DFT results

Crystal & Symmetry & Functional & Remark & Result \\
\hline
VPF & Cmmm & PBEsol & not the ground state & mass density 3.950 g/cm3; average nearest-neighbor distance ⟨d$_{NN}$⟩ 2.115 angstrom; a-axis length 6.913 angstrom; unit-cell edge length b 8.469 angstrom; c 2.899 angstrom; mean distance between the phosphorus site and the 3 closest atoms 2.352 angstrom \\
TiWO4 & Cmmm & CHGNet 0.3.0 (machine-learned potential) & doubtful: it relaxed to a cell whose proportions differ from the given one's by over 8%; without LO-TO splitting & ω$_{max}$(Γ) 502 cm-1 \\